{"formula": "ZrTe2 (zirconium ditelluride)", "sg": "No. 166", "case": "under 4.5 GPa", "xc": "r²SCAN+D3(BJ)", "volume [Å³ per atom]": 28.3}
{"formula": "Li2GeSe2Te", "sg": "No. 44", "case": "under biaxial strain of +3% in the (001) plane", "xc": "DFT (r2SCAN)", "lowest q = 0 optical phonon frequency ν_opt (minus sign if imaginary) [cm-1]": 63.57}
{"formula": "PtWZr6", "sg": "No. 139", "case": "uniaxial strain ∥ [110]: -1.6%", "xc": "PET-MAD-S 1.6 (machine-learned potential)", "volume [Å³ per atom]": 21.0}
{"formula": "GaIn2Sc4N7", "sg": "No. 160", "xc": "hybrid DFT (HSE06)", "calculated band-gap energy [eV]": 2.10}
{"formula": "InAu2Ba", "sg": "No. 166", "xc": "HSEsol+SOC", "DOS within ~0.2 eV of EF [states/eV per atom]": 0.432, "⟨vF⟩ [10⁵ m/s]": 7.245}
{"formula": "VCaO3", "sg": "No. 63", "xc": "DFT (r2SCAN)", "lowest q = 0 optical phonon frequency ν_opt (minus sign if imaginary) [cm-1]": 57.99}
{"formula": "Ga2ZnSTe2Se", "sg": "No. 1", "case": "under biaxial strain of -1.6% in the (100) plane", "xc": "r²SCAN0", "calculated band-gap energy [eV]": 2.64}
{"formula": "In3Sc2Y", "sg": "No. 123", "xc": "hybrid DFT (HSE06)", "calculated band-gap energy [eV]": 0.00}
{"formula": "B5N2As2Sb", "sg": "No. 160", "xc": "DFT-PBEsol", "volume [Å³ per atom]": 11.3}
{"formula": "BiAu3Te4", "sg": "No. 12", "xc": "PET-OMAD-S (machine-learned potential)", "volume [Å³ per atom]": 26.1}
{"formula": "Cu2Pt3La", "sg": "No. 191", "xc": "MACE-MPA-0 (machine-learned potential)", "remark": "without LO-TO splitting", "highest Γ-point phonon frequency [cm-1]": 239}
{"formula": "Zn3STe2", "sg": "No. 44", "xc": "DFT-PBEsol", "calculated band-gap energy [eV]": 1.03}